Simulation summary

SnGeTe3 in Ima2, (010) surface, d_slab = 6.3 Å by DFT (r2SCAN) (remark: doubtful: it includes the strain energy of another functional's geometry) → E_surf 0.06 J/m2
Hf2VSe3Te3 in Cm, sheet, 2 layers by vdW-DF-cx → density of states N(E) averaged over approximately E_F ± 0.2 eV 0.513 states/eV per atom, spin polarization near the Fermi level 75.81 %, largest on-site spin moment 1.544 μB
CuRu3Ta2Ti2 in R3m, (11-20) surface, d_slab = 6.6 Å by DFT (r2SCAN) → mean nearest-neighbor separation 2.593 angstrom, film thickness t from the outermost nuclear positions 4.554 angstrom, minimum interatomic distance 2.475 angstrom
ordered CuInTe0.75Se0.25S in P1 by DFT (r2SCAN) → formation energy per atom -0.48 eV per atom
Ba4NaB3N6 in Im-3m, substitutional phosphorus on the nitrogen site, 1-in-12 replacement by TASK → calculated largest energy gap near the Fermi level 3.488 eV, calculated energy gap between occupied and unoccupied states 3.488 eV
RuZr6Te2 in P31m, substitutional bromine on the tellurium site, 1-in-6 replacement by DFT-PBEsol → density of states N(E) averaged over approximately E_F ± 0.4 eV 0.814 states/eV per atom
W2ZnLa2Ba2O12 in R-3 by DFT (r2SCAN) → unit-cell edge length a 5.697 angstrom, c 27.47 angstrom
In9AgNi5 in P31m by SCAN+rVV10 (remark: doubtful: it includes the strain energy of another functional's geometry) → formation energy per atom -0.17 eV per atom
orthorhombic MnLuO3, substitutional lead on the manganese site, dopant: Pb, 12.5% by DFT-PBEsol → calculated energy gap between occupied and unoccupied states 0.064 eV
W5V3 in P4/mmm, (110) surface, d_slab = 8.7 Å by hybrid DFT (HSE06) (remark: doubtful: it includes the strain energy of another functional's geometry) → E_surf 3.44 J/m2
Cu6PdPt in P4/mmm by hybrid DFT (HSE06) → density of states N(E) averaged over approximately E_F ± 0.4 eV 0.242 states/eV per atom
Sn7Y3 in Cmmm, (100) surface, d_slab = 6.5 Å by r2SCAN+rVV10 (remark: doubtful: the cells may differ in a second way, such as a distortion that only some of them made, so their differences needn't come from the stated change) → density of states N(E) averaged over approximately E_F ± 0.2 eV 0.651 states/eV per atom
Ba3MgAg2 in P4/mmm, (110) surface, 8.6 Å film by r2SCAN+SOC → workfunction 2.42 eV
Co2MoNbSi2 in Pmn21 by DFT (r2SCAN) → density 7.870 g/cm^3, mean nearest-neighbor separation 2.362 angstrom, unit-cell edge length a 3.585 angstrom, unit cell dimension b 6.138 angstrom, c 6.959 angstrom, mean separation ⟨d⟩ between niobium and its 11 closest neighbors 2.712 angstrom
L12 Ni3Mn, substitutional chromium on the nickel site, 1-in-24 replacement by DFT (r2SCAN) → substitution energy 1.32 eV
ZnAg2Ca3 in Cmmm, (100) surface, d_slab = 12.8 Å by DFT (r2SCAN) → density of states N(E) averaged over approximately E_F ± 0.2 eV 0.784 states/eV per atom